gas-phase dissociation AlMeCl → AlMe + Cl by ωB97M-V//ωB97X-D3(BJ) (remark: not checked against measurements) → bond dissociation energy at 0 K 3.51 eV
Cl atom loss from gaseous WCl(NH2) to form W(NH2) by ωB97M-V//ωB97X-D3(BJ) (remark: not checked against measurements; a ground state's spin is unsure) → bond dissociation energy at 0 K 4.51 eV